r2SCAN meta-GGA predicts that LaScNi2Sn2 (space group P-3m1) (+2.25% shear strain between [11-20] and [0001]) (remark: without LO-TO splitting) has a highest-frequency Γ mode without LO–TO splitting of 233 cm⁻¹.

r2SCAN meta-GGA predicts that KRbMg3GeP4 (space group P2) (-1.2% uniaxial strain along [001]) (remark: without LO-TO splitting) has a highest-frequency Γ mode without LO–TO splitting of 382 cm⁻¹.

PET-OMat-S (machine-learned potential) predicts that AlB2PAs2 (space group Imm2, #44) (uniaxial strain ε = +1.2% along [010]) (remark: without LO-TO splitting) has a highest-frequency Γ mode without LO–TO splitting of 675 cm⁻¹.

GGA-PBEsol gives Ti2Hf3Sc (space group P-62m, #189) (remark: without LO-TO splitting) a highest-frequency Γ mode without LO–TO splitting of 234 cm⁻¹.